Calculated properties

Task: estimate the r²SCAN on HSE06 geometries result for a titanium-on-hafnium substitution in HfZrO4 (No. 7) (polar orthorhombic phase, Hf and Zr in alternate (001) planes, charge -1, spin 1/2, about C1 symmetry, nucleus: Zr with 7 O at 2.05 to 2.25 Å, 3.42 Å from the atom with the most spin) (remark: hardly checked against measurements for such a metal; the isotropic part is numerically unsure by about 3 MHz; the isotropic part lacks core polarization; in a test radical the isotropic part was over 25% off the all-electron value).
Answer: a_iso(⁹¹Zr) -4.38 MHz

Q: What does DD-PBE0 on HSE06 geometries give for Cl on O's site next to a vacancy of O in monoclinic ZrO2 (P21/c) (charge -2, spin 1/2, on the O site with 4 Zr at a mean 2.21 Å and the O site with 3 Zr at a mean 2.09 Å, about C1 symmetry, nucleus: Zr with 7 O at 2.05 to 2.40 Å, 5.65 Å from the atom with the most spin) (remark: hardly checked against measurements for such a metal; much of the isotropic part may be the PAW potential's error; the isotropic part is numerically unsure by about 3 MHz; the orbital term is left out, and may be large; the isotropic part lacks core polarization)?
A: The a_iso(⁹¹Zr) is -13.0 MHz.